With HSE06, we obtain for Li2PdAl (space group F-43m, no. 216) (remark: not checked against measurements) a Fermi surface area summed over both spins of 37.4 Å⁻², a mean Fermi velocity of 10.9 ×10⁵ m/s and a density of states at the Fermi level of 0.312 states/(eV atom).

With r2SCAN, we obtain for L21 Pd2ScAl (remark: not checked against measurements; the lattice has imaginary phonons at 295 K in one or more functionals) a Fermi surface area summed over both spins of 31.8 Å⁻², a mean Fermi velocity of 6.95 ×10⁵ m/s and a density of states at the Fermi level of 0.466 states/(eV atom).

Calculations on PdCd (space group P4/mmm) with HSE06 (remark: not checked against measurements) yield a Fermi surface area summed over both spins of 25.7 Å⁻², a mean Fermi velocity of 14.1 ×10⁵ m/s and a density of states at the Fermi level of 0.201 states/(eV atom).

Calculations on half-Heusler MgAuSn with LAK (remark: not checked against measurements) yield a Fermi surface area summed over both spins of 25.7 Å⁻², a mean Fermi velocity of 11.5 ×10⁵ m/s and a density of states at the Fermi level of 0.328 states/(eV atom).

Calculations on Heusler Cu2HfAl (space group Fm-3m) with TASK (remark: not checked against measurements) yield a Fermi surface area summed over both spins of 25.7 Å⁻², a mean Fermi velocity of 8.81 ×10⁵ m/s and a density of states at the Fermi level of 0.265 states/(eV atom).

With r2SCAN with spin–orbit coupling, we obtain for Ni3Sn (space group Pmmn) (with the a axis shorter than b) (remark: not checked against measurements) a Fermi surface area summed over both spins of 29.8 Å⁻², a mean Fermi velocity of 4.23 ×10⁵ m/s and a density of states at the Fermi level of 0.576 states/(eV atom).

Calculations on LiRuIn2 (space group Fm-3m) with TASK (remark: not checked against measurements) yield a Fermi surface area summed over both spins of 31.0 Å⁻², a mean Fermi velocity of 8.02 ×10⁵ m/s and a density of states at the Fermi level of 0.452 states/(eV atom).

With r2SCAN with spin–orbit coupling, we obtain for NiAs-type NiBi (remark: not checked against measurements) a Fermi surface area summed over both spins of 30.4 Å⁻², a mean Fermi velocity of 6.57 ×10⁵ m/s and a density of states at the Fermi level of 0.703 states/(eV atom).

Calculations on B2 RuAl (space group Pm-3m) with RPBE (remark: not checked against measurements) yield a Fermi surface area summed over both spins of 53.5 Å⁻², a mean Fermi velocity of 6.68 ×10⁵ m/s and a density of states at the Fermi level of 0.856 states/(eV atom).

With HSE06, we obtain for SrAg5 (space group P6/mmm, no. 191) (remark: not checked against measurements) a Fermi surface area summed over both spins of 25.9 Å⁻², a mean Fermi velocity of 11.6 ×10⁵ m/s and a density of states at the Fermi level of 0.316 states/(eV atom).

With PBEsol, we obtain for TaMoN (space group P4/nmm, no. 129) (remark: not checked against measurements; the lattice has imaginary phonons at 295 K in one or more functionals) a Fermi surface area summed over both spins of 24.2 Å⁻², a mean Fermi velocity of 8.30 ×10⁵ m/s and a density of states at the Fermi level of 0.235 states/(eV atom).

Calculations on L12 ScRh3 with r2SCAN (remark: not checked against measurements) yield a Fermi surface area summed over both spins of 40.9 Å⁻², a mean Fermi velocity of 5.47 ×10⁵ m/s and a density of states at the Fermi level of 0.900 states/(eV atom).

Calculations on LiPd (space group P-6m2, no. 187) with HSE06 (remark: not checked against measurements) yield a Fermi surface area summed over both spins of 24.6 Å⁻², a mean Fermi velocity of 11.7 ×10⁵ m/s and a density of states at the Fermi level of 0.183 states/(eV atom).

With TASK, we obtain for YPd (space group Cmcm, no. 63) (remark: not checked against measurements) a Fermi surface area summed over both spins of 24.8 Å⁻², a mean Fermi velocity of 6.21 ×10⁵ m/s and a density of states at the Fermi level of 0.603 states/(eV atom).

With HSE06, we obtain for Li2PdGa (space group F-43m, no. 216) (remark: not checked against measurements) a Fermi surface area summed over both spins of 37.3 Å⁻², a mean Fermi velocity of 11.0 ×10⁵ m/s and a density of states at the Fermi level of 0.305 states/(eV atom).

With PBEsol, we obtain for LiIrGa2 (space group Fm-3m) (remark: not checked against measurements) a Fermi surface area summed over both spins of 37.9 Å⁻², a mean Fermi velocity of 9.08 ×10⁵ m/s and a density of states at the Fermi level of 0.381 states/(eV atom).